crystal	theory	remark	standard deviation over sites of the Fermi level at which charge states +2 and 0 have equal formation energy [eV]	spread (1σ) of the +2/0 defect transition level over sites, once any downhill hop has occurred in each charge state [eV]	site-to-site spread (SD) of the +2/0 CTL, both charge states held at one site [eV]
oxygen vacancy (V_O) in amorphous gallium tin zinc oxide with Ga:Sn:Zn = 1:2:4	HISS	a learned potential made the glass; not checked against measurements; some of its traps are shallow in r2SCAN, and may ionise in a larger cell	0.58	0.44	0.31